Simulation summary

## TiMo2S6 [Cm], Sb substituting for Mo (site 2 of 2), 1 in 6
HSE06+D3(BJ) results
ΔE_sub: 4.30 eV

## Ag5Cu4 intermetallic [R3, #146], cadmium replacing silver (CdAg) (site 1 of 3), 1 in 20
r2SCAN results
ΔE_sub: -0.19 eV